Q: What does r²SCAN give for La2Ta3Si4 (space group P21/c, #14)?
A: The n(Si 3p) per atom summed over filled states is 2.9 and the E_F-referenced center of mass of the occupied Si 3p partial DOS is -3.03 eV.

Q: What does r²SCAN give for CaAgAu4 (space group F-43m, #216)?
A: The n(Ag 4d) per atom summed over filled states is 9.9, the E_F-referenced center of mass of the occupied Ag 4d partial DOS is -4.53 eV, the n(Au 5d) per atom summed over filled states is 9.8 and the E_F-referenced center of mass of the occupied Au 5d partial DOS is -4.83 eV.

Q: What does r²SCAN give for LiSr2US5 (space group Cmc21, #36)?
A: The n(U 6d) per atom summed over filled states is 2.7, the n(U 5f) per atom summed over filled states is 2.8, the occupied U 5f band centre relative to the VBM is -0.84 eV, the n(S 3p) per atom summed over filled states is 4.9 and the occupied S 3p band centre relative to the VBM is -1.69 eV.

Task: estimate the r²SCAN result for MoGeAs (space group C2/m, #12).
Answer: n(Mo 4d) per atom summed over filled states 5.4, E_F-referenced center of mass of the occupied Mo 4d partial DOS -2.33 eV, n(Ge 4s) per atom summed over filled states 1.4, E_F-referenced center of mass of the occupied Ge 4s partial DOS -8.32 eV, n(Ge 4p) per atom summed over filled states 2.6 and E_F-referenced center of mass of the occupied Ge 4p partial DOS -2.96 eV

Q: What does r2SCAN+U give for V4O5F7 (space group P1)?
A: The n(V 3d) per atom summed over filled states is 2.9, the occupied V 3d band centre relative to the VBM is -3.82 eV, the n(O 2p) per atom summed over filled states is 4.6, the occupied O 2p band centre relative to the VBM is -3.50 eV, the n(F 2p) per atom summed over filled states is 5.6 and the occupied F 2p band centre relative to the VBM is -4.90 eV.

Task: estimate the r2SCAN+rVV10 result for Cs2ScInI6 (space group Fm-3m, #225).
Answer: n(I 5p) per atom summed over filled states 5.4 and occupied I 5p band centre relative to the VBM -2.22 eV

Task: estimate the r²SCAN result for ZrRhAu2 (space group I-4m2).
Answer: n(Zr 4d) per atom summed over filled states 3.0, E_F-referenced center of mass of the occupied Zr 4d partial DOS -3.10 eV, n(Rh 4d) per atom summed over filled states 8.5, E_F-referenced center of mass of the occupied Rh 4d partial DOS -2.17 eV, n(Au 5d) per atom summed over filled states 9.6 and E_F-referenced center of mass of the occupied Au 5d partial DOS -5.26 eV

Task: estimate the r²SCAN result for Ir2Zn3 (space group C2/m).
Answer: n(Ir 5d) per atom summed over filled states 8.4, E_F-referenced center of mass of the occupied Ir 5d partial DOS -2.86 eV, n(Zn 3d) per atom summed over filled states 10 and E_F-referenced center of mass of the occupied Zn 3d partial DOS -7.48 eV

Task: estimate the r²SCAN result for CsNdP4O12 (space group P21, #4).
Answer: n(O 2p) per atom summed over filled states 5.0 and occupied O 2p band centre relative to the VBM -2.67 eV

Task: estimate the r²SCAN result for Nb6PtGe (space group Pm-3, #200).
Answer: n(Ge 4p) per atom summed over filled states 2.9 and E_F-referenced center of mass of the occupied Ge 4p partial DOS -3.69 eV

Q: What does r2SCAN+rVV10 give for CsRbNaBi (space group P63mc, #186)?
A: The n(Bi 6p) per atom summed over filled states is 4.7 and the occupied Bi 6p band centre relative to the VBM is -0.44 eV.

Task: estimate the r²SCAN result for La2Pd6As (space group R-3m, #166).
Answer: n(La 5d) per atom summed over filled states 2.0, E_F-referenced center of mass of the occupied La 5d partial DOS -3.13 eV, n(La 4f) per atom summed over filled states 0.2, E_F-referenced center of mass of the occupied La 4f partial DOS -2.65 eV, n(Pd 4d) per atom summed over filled states 9.3 and E_F-referenced center of mass of the occupied Pd 4d partial DOS -3.23 eV

Task: estimate the r2SCAN+rVV10 result for Rb2Pu2HfSe6 (space group C2/m, #12).
Answer: n(Se 4p) per atom summed over filled states 4.7 and occupied Se 4p band centre relative to the VBM -2.76 eV

Task: estimate the r2SCAN+U+rVV10 result for CdMn2Br6 (space group C2/m, #12).
Answer: n(Cd 4d) per atom summed over filled states 10, occupied Cd 4d band centre relative to the VBM -7.53 eV, n(Mn 3d) per atom summed over filled states 5.2, occupied Mn 3d band centre relative to the VBM -3.21 eV, n(Br 4p) per atom summed over filled states 5.6 and occupied Br 4p band centre relative to the VBM -2.09 eV

Q: What does r²SCAN give for NaPO3 (space group P-1, #2)?
A: The n(P 3p) per atom summed over filled states is 1.2, the occupied P 3p band centre relative to the VBM is -5.30 eV, the n(O 2p) per atom summed over filled states is 5.1 and the occupied O 2p band centre relative to the VBM is -2.56 eV.

Q: What does r²SCAN give for ZnTi(BO3)2 (space group P21/c, #14)?
A: The n(Zn 3d) per atom summed over filled states is 9.9, the occupied Zn 3d band centre relative to the VBM is -4.08 eV, the n(Ti 3d) per atom summed over filled states is 1.9, the occupied Ti 3d band centre relative to the VBM is -3.59 eV, the n(B 2p) per atom summed over filled states is 1.0 and the occupied B 2p band centre relative to the VBM is -4.86 eV.

Task: estimate the r²SCAN result for Y2Ru3Ga (space group P63/mmc, #194).
Answer: n(Y 4d) per atom summed over filled states 2.1, E_F-referenced center of mass of the occupied Y 4d partial DOS -2.17 eV, n(Ru 4d) per atom summed over filled states 7.3, E_F-referenced center of mass of the occupied Ru 4d partial DOS -2.33 eV, n(Ga 4s) per atom summed over filled states 1.1 and E_F-referenced center of mass of the occupied Ga 4s partial DOS -7.12 eV

Task: estimate the r2SCAN+U result for MnRh2IrO8 (space group Cmmm).
Answer: n(O 2p) per atom summed over filled states 4.8 and E_F-referenced center of mass of the occupied O 2p partial DOS -4.71 eV

Task: estimate the r²SCAN result for La8Rh2IrPt (space group P2/m, #10).
Answer: n(La 5d) per atom summed over filled states 2.0, E_F-referenced center of mass of the occupied La 5d partial DOS -1.97 eV, n(La 4f) per atom summed over filled states 0.2, E_F-referenced center of mass of the occupied La 4f partial DOS -2.32 eV, n(Rh 4d) per atom summed over filled states 8.3 and E_F-referenced center of mass of the occupied Rh 4d partial DOS -2.92 eV

Q: What does r²SCAN give for Sc4Ni2RhCu (space group R-3m, #166)?
A: The n(Sc 3d) per atom summed over filled states is 1.9, the E_F-referenced center of mass of the occupied Sc 3d partial DOS is -2.22 eV, the n(Ni 3d) per atom summed over filled states is 8.9, the E_F-referenced center of mass of the occupied Ni 3d partial DOS is -2.00 eV, the n(Rh 4d) per atom summed over filled states is 8.4 and the E_F-referenced center of mass of the occupied Rh 4d partial DOS is -2.94 eV.

Task: estimate the r²SCAN result for RhPt3In (space group Cmcm, #63).
Answer: n(Rh 4d) per atom summed over filled states 8.3, E_F-referenced center of mass of the occupied Rh 4d partial DOS -2.33 eV, n(Pt 5d) per atom summed over filled states 9.0, E_F-referenced center of mass of the occupied Pt 5d partial DOS -3.32 eV, n(In 5s) per atom summed over filled states 1.1 and E_F-referenced center of mass of the occupied In 5s partial DOS -7.03 eV

Q: What does r²SCAN give for Ti2OsPtSb2 (space group I-42d, #122)?
A: The n(Ti 3d) per atom summed over filled states is 2.8, the occupied Ti 3d band centre relative to the VBM is -1.63 eV, the n(Os 5d) per atom summed over filled states is 7.3, the occupied Os 5d band centre relative to the VBM is -2.27 eV, the n(Pt 5d) per atom summed over filled states is 9.0 and the occupied Pt 5d band centre relative to the VBM is -4.12 eV.

Q: What does r²SCAN give for KUNbO6 (space group Pnma, #62)?
A: The n(Nb 4d) per atom summed over filled states is 2.5, the occupied Nb 4d band centre relative to the VBM is -3.63 eV, the n(O 2p) per atom summed over filled states is 4.7 and the occupied O 2p band centre relative to the VBM is -2.21 eV.

Task: estimate the r²SCAN result for Zr4Bi3 (space group I-43d, #220).
Answer: n(Zr 4d) per atom summed over filled states 3.2, E_F-referenced center of mass of the occupied Zr 4d partial DOS -1.96 eV, n(Bi 6s) per atom summed over filled states 1.6, E_F-referenced center of mass of the occupied Bi 6s partial DOS -11.78 eV, n(Bi 6p) per atom summed over filled states 3.6 and E_F-referenced center of mass of the occupied Bi 6p partial DOS -3.50 eV

Q: What does r²SCAN give for EuAuIn (space group Pnma)?
A: The n(Eu 5d) per atom summed over filled states is 1.6, the E_F-referenced center of mass of the occupied Eu 5d partial DOS is -2.91 eV, the n(Eu 4f) per atom summed over filled states is 6.9, the E_F-referenced center of mass of the occupied Eu 4f partial DOS is -0.38 eV, the n(Au 5d) per atom summed over filled states is 9.6 and the E_F-referenced center of mass of the occupied Au 5d partial DOS is -4.90 eV.

Q: What does r²SCAN give for LaCu9Al4 (space group I4/mcm)?
A: The n(Al 3p) per atom summed over filled states is 2.7 and the E_F-referenced center of mass of the occupied Al 3p partial DOS is -3.29 eV.

Q: What does r²SCAN give for Na4Cd3PaO8 (space group R-3m, #166)?
A: The n(Cd 4d) per atom summed over filled states is 9.9, the E_F-referenced center of mass of the occupied Cd 4d partial DOS is -6.58 eV, the n(Pa 6d) per atom summed over filled states is 1.7, the E_F-referenced center of mass of the occupied Pa 6d partial DOS is -3.21 eV, the n(Pa 5f) per atom summed over filled states is 1.6 and the E_F-referenced center of mass of the occupied Pa 5f partial DOS is -1.60 eV.

Q: What does r²SCAN give for Y2RhPt3In2 (space group P3m1)?
A: The n(Y 4d) per atom summed over filled states is 2.0, the E_F-referenced center of mass of the occupied Y 4d partial DOS is -2.71 eV, the n(Rh 4d) per atom summed over filled states is 8.5, the E_F-referenced center of mass of the occupied Rh 4d partial DOS is -1.97 eV, the n(Pt 5d) per atom summed over filled states is 9.0 and the E_F-referenced center of mass of the occupied Pt 5d partial DOS is -3.24 eV.

Task: estimate the r²SCAN result for SmMgTl (space group P-62m, #189).
Answer: n(Sm 5d) per atom summed over filled states 2.2, E_F-referenced center of mass of the occupied Sm 5d partial DOS -1.89 eV, n(Tl 6s) per atom summed over filled states 1.4, E_F-referenced center of mass of the occupied Tl 6s partial DOS -7.33 eV, n(Tl 6p) per atom summed over filled states 3.1 and E_F-referenced center of mass of the occupied Tl 6p partial DOS -1.95 eV

Q: What does r2SCAN+rVV10 give for Rb2BiCuBr6 (space group Fm-3m)?
A: The n(Rb 4p) per atom summed over filled states is 6.0, the occupied Rb 4p band centre relative to the VBM is -11.28 eV, the n(Bi 6s) per atom summed over filled states is 2.0, the occupied Bi 6s band centre relative to the VBM is -10.84 eV, the n(Bi 6p) per atom summed over filled states is 2.1 and the n(Cu 3d) per atom summed over filled states is 9.8.

Task: estimate the r2SCAN+rVV10 result for Ni5CoTe12 (space group C2/m, #12).
Answer: n(Ni 3d) per atom summed over filled states 8.8, E_F-referenced center of mass of the occupied Ni 3d partial DOS -2.65 eV, n(Co 3d) per atom summed over filled states 8.0, E_F-referenced center of mass of the occupied Co 3d partial DOS -1.80 eV, n(Te 5s) per atom summed over filled states 1.9 and E_F-referenced center of mass of the occupied Te 5s partial DOS -11.75 eV

Q: What does r²SCAN give for ScIr2Al (space group P4/mmm, #123)?
A: The n(Sc 3d) per atom summed over filled states is 1.9, the E_F-referenced center of mass of the occupied Sc 3d partial DOS is -3.52 eV, the n(Ir 5d) per atom summed over filled states is 8.1, the E_F-referenced center of mass of the occupied Ir 5d partial DOS is -3.43 eV, the n(Al 3p) per atom summed over filled states is 2.3 and the E_F-referenced center of mass of the occupied Al 3p partial DOS is -4.40 eV.